Calculated properties

According to HSE06+D3(BJ)//r2SCAN+rVV10, Ti_2 on fully CH3-terminated Si(111) (one CH3 on each top Si atom) (lowest-energy geometry found, no chemical reaction with the support) (remark: the same calculation in r2SCAN+rVV10 missed its lab check; may include a change of the surface itself; an atom lies within the surface; rests on an intact structure that is metastable against reacting with the surface; the flat form isn't level) has a binding energy per atom against free atoms (positive if bound) of 1.57 eV.